Computed values

* Ti4GeSi7 [#24]: DFT (r2SCAN) net magnetization 0.00 Bohr magnetons per atom
* Sn2CdCaAs4 [#82]: r2SCAN+rVV10 net magnetization 0.00 Bohr magnetons per atom